DFT results

## Cs2SF6 [P-3m1]
r2SCAN+rVV10 results
magnetic moment: 0.00 μB per atom